DFT results

Within r2SCAN+rVV10, the reaction CH3* → CH2* + H* (decomposition of an adsorbed fragment; the group's H moves to a surface Si atom that is two bonds from its site, and its C atom bonds to a surface Si atom that is bonded to its site) at the two atoms of one dimer (Si-CH3 and Si-H) on otherwise uncovered silicon (001) surface with 2×1 periodicity (2.36 nm² cell) (remark: a bare dimer is flat rather than buckled in some state) is found to have a zero-point correction to the activation barrier of -0.19 eV.